DFT results

DFT (r2SCAN) run on MgGa2SiN4 [I-42m], (102) surface, ending in MgGa2SiN4 over MgGa2SiN4, from the bulk band edges finished: ionization potential (IP) = 6.06 eV
r²SCAN+U run on Co2P3O10 (10-1) surface [P-1], terminated by O over O, P, O and Co, from the bulk band edges finished: ionization potential (IP) = 7.92 eV
r²SCAN+rVV10 run on Ba3BPS7 (001) surface [Pnma], terminated by 2 S over P, from the bulk band edges finished: ionization potential (IP) = 5.82 eV
hybrid DFT (HSE06) run on BaSbSe2F [P-1], (001) surface, ending in Se over Sb2Se, from the bulk band edges finished: ionization potential (IP) = 5.98 eV
r²SCAN+rVV10 run on Al2Ba3P4 (011) surface [Pnma], terminated by Ba over AlP, from the bulk band edges finished: ionization potential (IP) = 3.76 eV
DFT (r2SCAN) run on Be3ZnTe4 (110) surface [P-43m], terminated by ZnBeTe2 over Be2Te2, from the bulk band edges finished: ionization potential (IP) = 5.36 eV
r²SCAN+U run on PbCrO4B (101) surface [Pnma], terminated by B over Pb, from the bulk band edges finished: ionization potential (IP) = 5.12 eV
hybrid DFT (HSE06) run on Pt2BaS3 (001) surface [P41212], terminated by BaS2 (out of BaS3) over 2 Pt, from the bulk band edges finished: ionization potential (IP) = 4.33 eV
r²SCAN+rVV10 run on PbTl2GeS4 (30-2) surface [P21/c], terminated by TlPbGeS3 over TlS, from the bulk band edges finished: ionization potential (IP) = 5.59 eV
DFT (r2SCAN) run on Ag3Hf2F14 [P-1], (110) surface, ending in F over Ag, from the bulk band edges finished: ionization potential (IP) = 8.32 eV
hybrid DFT (HSE06) run on PtAgTeO6 (110) surface [C2/c], terminated by PtO (out of PtTeO2) over half a layer of O, half a layer of O, TeO (out of PtTeO2) and O, from the bulk band edges finished: ionization potential (IP) = 6.60 eV
r²SCAN+U run on calcite-type manganese carbonate (10-14) surface, terminated by O over MnCO, from the bulk band edges finished: ionization potential (IP) = 6.36 eV
r²SCAN+U run on Sc2Ni2O7 (110) surface [Fd-3m], terminated by half a layer of O over half a layer of NiSc, half a layer of O and NiScO3, from the bulk band edges finished: ionization potential (IP) = 6.80 eV
DFT (r2SCAN) run on Ba4ZrN4 [P-1], (-113) surface, ending in N (out of Ba2ZrN2) over Ba (out of BaN), N (out of BaN), Ba2ZrN (out of Ba2ZrN2) and BaN, from the bulk band edges finished: ionization potential (IP) = 2.36 eV
DFT (r2SCAN) run on wurtzite-stannite copper cadmium germanium sulfide (120) surface, terminated by Ge over CuS, from the bulk band edges finished: ionization potential (IP) = 5.21 eV
DFT (r2SCAN) run on AlMgON (110) surface [Pca21], terminated by AlN over MgO, from the bulk band edges finished: ionization potential (IP) = 5.58 eV
hybrid DFT (HSE06) run on Cd2GeP4 (100) surface [Pnma], terminated by Cd2GeP2 over 2 P, from the bulk band edges finished: ionization potential (IP) = 5.25 eV
hybrid DFT (HSE06) run on WSc2Ba3O9 (10-10) surface [P-3m1], terminated by half a layer of O over BaSc, from the bulk band edges finished: ionization potential (IP) = 7.02 eV
DFT (r2SCAN) run on LiRbF2 (010) surface [C2/c], terminated by 2 Li over F, from the bulk band edges finished: ionization potential (IP) = 7.14 eV
hybrid DFT (HSE06) run on VCu3Te2Se2 (021) surface [Cmm2], terminated by 3 Cu over Se, from the bulk band edges finished: ionization potential (IP) = 6.11 eV
DFT (r2SCAN) run on Sc2H3P3O9 (10-10) surface [P63/m], terminated by H over P, from the bulk band edges finished: ionization potential (IP) = 7.53 eV
r²SCAN+rVV10 run on Ag2Ga2TeSe3 [C2], (110) surface, ending in Te over Ga, from the bulk band edges finished: ionization potential (IP) = 5.39 eV
hybrid DFT (HSE06) run on CsFe3Se2O6F6 (10-12) surface [P-3m1], terminated by F over O, from the bulk band edges finished: ionization potential (IP) = 8.74 eV
DFT (r2SCAN) run on CoGeTe (001) surface [Pbca], terminated by Te over Co, from the bulk band edges finished: ionization potential (IP) = 4.98 eV